Ni12Pt2Si7 [P-6]
functional: r²SCAN
optical absorption per unit volume of a small spherical particle in water between 400 and 700 nm: 18 μm²/μm³
optical absorption per unit volume of a small spherical particle in water between 700 and 1350 nm: 6.3 μm²/μm³

Fe$_3$Pu(BO$_3$)$_4$ [No. 5]
functional: r²SCAN+U
closest B–O contact distance: 1.37 Å
closest Fe–O contact distance: 1.96 Å
closest Pu–O contact distance: 2.39 Å

CsTbP$_4$O$_{12}$ [No. 4]
functional: r²SCAN
bulk modulus K: 58 GPa

Nd3Co11B4 [P6/mmm]
functional: r²SCAN
Nd 5d orbital occupancy per atom: 2.5
DOS-weighted average of E − E$_F$ over occupied Nd 5d states: -2.87 eV
Co 3d orbital occupancy per atom: 7.8
DOS-weighted average of E − E$_F$ over occupied Co 3d states: -2.36 eV
B 2p orbital occupancy per atom: 2.6
DOS-weighted average of E − E$_F$ over occupied B 2p states: -3.89 eV

Cu$_3$ZnCo$_4$O$_{12}$ [No. 204]
functional: r²SCAN+U
magnetic moment: 0.02 μ_B/atom

Li$_5$In$_4$ [No. 164]
functional: r²SCAN
average Bader volume of Li: 4.1 Å^3
average Bader volume of In: 38.3 Å^3

Rh$_2$Al [No. 63]
functional: r²SCAN
4d-projected local density of states at the Fermi level per eV per rhodium atom: 0.89
3p-projected local density of states at the Fermi level per eV per aluminum atom: 0.11

ScIr$_2$Sn$_2$ [No. 59]
functional: r²SCAN
Sn 5p orbital occupancy per atom: 2.7
DOS-weighted average of E − E$_F$ over occupied Sn 5p states: -3.81 eV

La$_2$Ir$_2$Si$_2$C [No. 12]
functional: r²SCAN
ΔH$_f$: -0.87 eV/atom

CaIr$_6$In$_6$ [No. 71]
functional: r²SCAN
optical absorption per unit volume of a small spherical particle in water between 400 and 700 nm: 21 μm²/μm³
optical absorption per unit volume of a small spherical particle in water between 700 and 1350 nm: 5.5 μm²/μm³

C$_9$H$_{12}$CuN$_4$O$_6$ [No. 2]
functional: HSE06
theoretical energy gap: 4.02 eV

C$_2$H$_7$CeO$_8$S [No. 2]
functional: r²SCAN+rVV10
remark: One compound that might be among its lowest competing phases, Ce2(SO4)3·4H2O (space group P2_1/c, with 116 atoms in its primitive cell), went uncalculated, so the energy above the hull may be too low
E$_{hull}$: 34 meV/atom

Fr2CrVS4 [Fddd]
functional: r²SCAN+rVV10
average Bader volume of Fr: 42.6 Å^3
average Bader volume of Cr: 12.4 Å^3
average Bader volume of V: 10.7 Å^3
average Bader volume of S: 34.4 Å^3

BaRh$_5$Sb$_2$ [No. 71]
functional: r²SCAN
closest Rh–Sb contact distance: 2.52 Å
closest Ba–Rh contact distance: 3.38 Å

ScCuGa$_2$ [No. 63]
functional: r²SCAN
bulk modulus K: 105 GPa

La2IrPd [P21/m]
functional: r²SCAN
Pd 4d orbital occupancy per atom: 9.2
DOS-weighted average of E − E$_F$ over occupied Pd 4d states: -3.30 eV